[r²SCAN+rVV10] RbLiPu2Br8 (P2/m): electron density of states mass = 7.5 m_e, effective density of conduction states at 300 K = 5.2e+20 per cm³, distance to the next conduction band of its spin = 0.12 eV, distance to the conduction bottom of the other spin = 1.67 eV, hole density of states mass = 22 m_e, effective density of valence states at 300 K = 2.7e+21 per cm³
[r²SCAN+rVV10] C6H12ClNO3 (P21, monoclinic): electron density of states mass = 3.8 m_e, effective density of conduction states at 300 K = 1.9e+20 per cm³, distance to the next conduction band = 0.05 eV, hole mass = 10 m_e, hole density of states mass = 6.6 m_e, effective density of valence states at 300 K = 4.2e+20 per cm³
[r²SCAN] Sr5Ta4O15 (P-3c1, trigonal): electron density of states mass = 1.6 m_e, effective density of conduction states at 300 K = 5.2e+19 per cm³, distance to the next conduction band = 0.00 eV, hole mass = 8.1 m_e, hole density of states mass = 16 m_e, effective density of valence states at 300 K = 1.7e+21 per cm³
[r²SCAN] Ga3V8Mo4S24 (P1): electron density of states mass = 7.3 m_e, effective density of conduction states at 300 K = 5e+20 per cm³, distance to the next conduction band of its spin = 0.01 eV, distance to the conduction bottom of the other spin = 0.15 eV, hole mass = 31 m_e, hole density of states mass = 8.2 m_e
[r²SCAN] titanite-type CaSi2O5 (C2/c): electron density of states mass = 0.47 m_e, effective density of conduction states at 300 K = 8.1e+18 per cm³, distance to the next conduction band = 1.58 eV, hole mass = 3.0 m_e, hole density of states mass = 6.3 m_e, effective density of valence states at 300 K = 3.9e+20 per cm³
[r²SCAN+U] Li5VO4F (Cc, monoclinic): electron density of states mass = 3.7 m_e, effective density of conduction states at 300 K = 1.8e+20 per cm³, distance to the next conduction band of its spin = 0.00 eV, distance to the conduction bottom of the other spin = 0.73 eV, hole mass = 27 m_e, hole density of states mass = 16 m_e
[r²SCAN] La5Ge3N9 (Aea2, orthorhombic): electron density of states mass = 2.8 m_e, effective density of conduction states at 300 K = 1.2e+20 per cm³, distance to the next conduction band = 0.00 eV, hole mass = 2.0 m_e, hole density of states mass = 1.8 m_e, effective density of valence states at 300 K = 6.2e+19 per cm³
[r²SCAN+rVV10] Cs3SnTe3 (C2/c, monoclinic): electron density of states mass = 1.3 m_e, effective density of conduction states at 300 K = 3.9e+19 per cm³, distance to the next conduction band = 0.00 eV, hole mass = 1.7 m_e, hole density of states mass = 2.4 m_e, effective density of valence states at 300 K = 9.1e+19 per cm³
[r²SCAN] Ba3Tb2O5Cl2 (I4/mmm, tetragonal): electron density of states mass = 0.72 m_e, effective density of conduction states at 300 K = 1.5e+19 per cm³, distance to the next conduction band = 0.30 eV, hole mass = 1.3 m_e, hole density of states mass = 3.8 m_e, effective density of valence states at 300 K = 1.9e+20 per cm³
[r²SCAN] Na2BaSiO4 (I-42m, tetragonal): electron density of states mass = 0.44 m_e, effective density of conduction states at 300 K = 7.4e+18 per cm³, distance to the next conduction band = 0.80 eV, hole mass = 4.7 m_e, hole density of states mass = 5.2 m_e, effective density of valence states at 300 K = 2.9e+20 per cm³
[r²SCAN+U] Li4CrW3O12 (P1): electron density of states mass = 3.9 m_e, effective density of conduction states at 300 K = 2e+20 per cm³, distance to the next conduction band of its spin = 0.04 eV, hole mass = 4.6 m_e, hole density of states mass = 5.4 m_e, effective density of valence states at 300 K = 3.2e+20 per cm³
[r²SCAN+rVV10] Pb2Cu2Br7 (C2/m, monoclinic): electron density of states mass = 7.9 m_e, effective density of conduction states at 300 K = 5.5e+20 per cm³, distance to the next conduction band of its spin = 2.26 eV, hole mass = 4.9 m_e, hole density of states mass = 4.8 m_e, effective density of valence states at 300 K = 2.6e+20 per cm³
[r²SCAN] Eu(SeO3)Cl (Pnma, orthorhombic): electron density of states mass = 23 m_e, effective density of conduction states at 300 K = 2.7e+21 per cm³, distance to the next conduction band of its spin = 0.00 eV, hole mass = 9.9 m_e, hole density of states mass = 12 m_e, effective density of valence states at 300 K = 9.9e+20 per cm³
[r²SCAN+U] CrTiF6 (C2/m): electron density of states mass = 2.2 m_e, effective density of conduction states at 300 K = 8.2e+19 per cm³, distance to the next conduction band of its spin = 0.42 eV, distance to the conduction bottom of the other spin = 0.89 eV, hole mass = 11 m_e, hole density of states mass = 16 m_e
[r²SCAN+U] CeTi2O5 (P-1): electron density of states mass = 5.0 m_e, effective density of conduction states at 300 K = 2.8e+20 per cm³, distance to the next conduction band of its spin = 0.26 eV, hole mass = 17 m_e, hole density of states mass = 13 m_e, effective density of valence states at 300 K = 1.1e+21 per cm³
[r²SCAN] LiEuCu2F8 (I422): electron density of states mass = 16 m_e, effective density of conduction states at 300 K = 1.6e+21 per cm³, distance to the next conduction band of its spin = 4.73 eV, distance to the conduction bottom of the other spin = 1.47 eV, hole mass = 21 m_e, hole density of states mass = 8.7 m_e
[r²SCAN+rVV10] C2H6Br3InSe (Pnma, orthorhombic): electron density of states mass = 3.0 m_e, effective density of conduction states at 300 K = 1.3e+20 per cm³, distance to the next conduction band = 0.00 eV, hole mass = 2.7 m_e, hole density of states mass = 5.8 m_e, effective density of valence states at 300 K = 3.5e+20 per cm³
[r²SCAN+U+rVV10] K3Na3MnCl8 (R-3m, rhombohedral): electron density of states mass = 0.28 m_e, effective density of conduction states at 300 K = 3.8e+18 per cm³, distance to the next conduction band of its spin = 1.55 eV, distance to the conduction bottom of the other spin = 0.28 eV, hole mass = 7.5 m_e, hole density of states mass = 9.3 m_e
[r²SCAN+rVV10] C11H14N4O5 (P-1, triclinic): electron density of states mass = 7.0 m_e, effective density of conduction states at 300 K = 4.6e+20 per cm³, distance to the next conduction band = 0.02 eV, hole mass = 7.7 m_e, hole density of states mass = 7.9 m_e, effective density of valence states at 300 K = 5.6e+20 per cm³
[r²SCAN] BaGa2Ge2O8 (C2/c): electron density of states mass = 0.41 m_e, effective density of conduction states at 300 K = 6.7e+18 per cm³, distance to the next conduction band = 1.51 eV, hole mass = 28 m_e, hole density of states mass = 18 m_e, effective density of valence states at 300 K = 1.9e+21 per cm³
[r²SCAN+rVV10] GaGeI3 (Cmcm, orthorhombic): electron density of states mass = 0.58 m_e, effective density of conduction states at 300 K = 1.1e+19 per cm³, distance to the next conduction band = 0.12 eV, hole mass = 0.46 m_e, hole density of states mass = 0.70 m_e, effective density of valence states at 300 K = 1.5e+19 per cm³
[r²SCAN] K2UTeO7 (P21/c, monoclinic): electron density of states mass = 49 m_e, effective density of conduction states at 300 K = 8.6e+21 per cm³, distance to the next conduction band = 0.00 eV, hole mass = 7.3 m_e, hole density of states mass = 9.3 m_e, effective density of valence states at 300 K = 7.1e+20 per cm³
[r²SCAN+rVV10] Sr2ZnBr6 (P21/c, monoclinic): electron density of states mass = 0.55 m_e, effective density of conduction states at 300 K = 1e+19 per cm³, distance to the next conduction band = 0.39 eV, hole mass = 3.6 m_e, hole density of states mass = 4.5 m_e, effective density of valence states at 300 K = 2.4e+20 per cm³
[r²SCAN+rVV10] Bi2TeSeCl2 (P3m1, trigonal): electron density of states mass = 0.63 m_e, effective density of conduction states at 300 K = 1.2e+19 per cm³, distance to the next conduction band = 0.79 eV, hole mass = 1.2 m_e, hole density of states mass = 2.3 m_e, effective density of valence states at 300 K = 8.8e+19 per cm³